DFT results

orthorhombic In2TeMoO8 (space group Cmmm, #65) by r2SCAN -> lattice parameter a 6.681 angstrom, b-axis lattice constant 6.869 angstrom, lattice parameter c 6.431 angstrom, crystal density 6.540 g/cm3, average nearest-neighbor distance 1.998 angstrom, closest atom–atom distance 1.902 angstrom
tetragonal Na3TaS4 (space group I-42m, #121), vanadium substituting for tantalum, substitution level 1/5 by MACE-MPA-0 (machine-learned potential) -> ΔE_sub 0.9 eV
tetragonal Mn2AlSi (space group I4/mmm, #139) by r²SCAN+rVV10 -> average DOS within approximately ±0.2 eV of the Fermi level 0.418 states/eV per atom, Fermi-surface average of v_F 4.965 10⁵ m/s, spin polarization near the Fermi level -33.40 %, largest on-site spin moment 2.515 μ_B
orthorhombic CsAlH2 (space group Cmcm, #63) by vdW-DF3-opt2 (remark: doubtful: it includes the strain energy of another functional's geometry) -> formation enthalpy -0.3 eV atom⁻¹
tetragonal Ti3Se (space group I-4, #82), (110)-oriented surface, 14.2 Å slab by PBEsol -> surface energy per unit area 1.7 J m⁻²
tetragonal Ca2La4As3N2 (space group I4/mmm, #139), point defect Va_La^×, 33-atom supercell by HSE06 -> average DOS within approximately ±0.4 eV of the Fermi level 0.019 states/eV per atom
tetragonal LaPtGa3 (space group I4mm, #107), (100)-oriented surface, 10.8 Å slab by HSE06 -> average DOS within approximately ±0.2 eV of the Fermi level 0.450 states/eV per atom
rhombohedral Ba2AuCu (space group R3m, #160) by SevenNet-0 (machine-learned potential) -> c44 9.01 GPa, Poisson's ratio (Voigt–Reuss–Hill average) 0.351, polycrystalline longitudinal sound velocity 2.614 km s⁻¹, transverse acoustic velocity v_T in polycrystalline form 1.253 km s⁻¹, elastic-constant Debye temperature T_D 122.6 K